DFT results

crystal & space group & system & theory & remark & highest stable charge [e] & lowest stable charge [e] \\
\hline
hexagonal La$_{2}$O$_{3}$ & P$\bar{3}$m1 & Sn dopant on a La site & hybrid DFT (HSE06) & this method missed its lab check & 1 & -1 \\